First-principles data

We ran HSE06 on substitutional N at the O site in a-InGaZnO with In:Ga:Zn = 3:1:1 (O site, d(O–In) = 2.10, 2.18, 2.23, 2.40 Å in the pristine structure) (remark: a learned potential made the glass; not checked against measurements, and a related check on crystals missed; a single hole may be bound too weakly; one site in one model) and found that its effective correlation energy U is 0.16 eV.
We ran r²SCAN on V_Ge near the SiO<sub>2</sub>/Si<sub>0.75</sub>Ge<sub>0.25</sub>(001) interface with Si<sub>0.75</sub>Ge<sub>0.25</sub> coherently strained to Si (depth in Si<sub>0.75</sub>Ge<sub>0.25</sub> = 6.3 Å relative to interface 1, first-shell neighbours 1×Ge, 3×Si) (remark: one site in one model; a nearby site is lower; a lower state of another sort isn't counted; the same calculation in HSE06 missed its lab check) and found that its effective correlation energy U (charge +1) is 0.35 eV and its effective correlation energy U (charge 0) is 0.39 eV.